Computed values

Q: What does transition-state theory on rev-vdW-DF2//r2SCAN+rVV10 give for the reaction [C5H4N]* + Mo(NtBu)2(NMe2)2 → NMe2* + [C5H4N]Mo(NtBu)2(NMe2)* (Mo(NtBu)2(NMe2)2 = bis(tert-butylimido)bis(dimethylamido)molybdenum) at a full inhibitor layer of pyridine (bound by pyridine → C5H4N* + ½ H2; 4.6 per nm²), less one molecule per cell, on bare Mo(110) (1.54 nm² cell, gas at 10 Pa) (remark: not checked against measurements; from a constrained structure, not a true saddle; its electronic state is in doubt; the product can fall back, so it assumes a further step that takes 1 s; with estimated vibrations)?
A: The log10 of the site-normalised net rate (s⁻¹) at 150 °C, parallel reactions not considered is -34.3, the log10 of the site-normalised net rate (s⁻¹) at 250 °C, parallel reactions not considered is -31.5 and the log10 of the site-normalised net rate (s⁻¹) at 350 °C, parallel reactions not considered is -29.5.

Task: estimate the transition-state theory on optB88-vdW//r2SCAN+rVV10 result for the reaction [C2H6N]* + MoCl5 → Cl* + [C2H6N]MoCl4 at a full inhibitor layer of (dimethylamino)trimethylsilane (bound by SiMe3(NMe2) → SiC3H9* + C2H6N*; 0.7 per nm²) on dehydrated amorphous SiO2 with 1.4 free OH groups per nm² and strained, exposed Si atoms (1.45 nm² surface unit cell, gas-phase pressure of 10 Pa) (remark: not checked against measurements; one patch of a glass that a learned potential made; the slab has a lower form; with estimated vibrations).
Answer: log10 of the site-normalised net rate (s⁻¹) at 250 °C, parallel reactions not considered -7.6, log10 of the site-normalised net rate (s⁻¹) at 400 °C, parallel reactions not considered -6.1 and log10 of the site-normalised net rate (s⁻¹) at 550 °C, parallel reactions not considered -5.2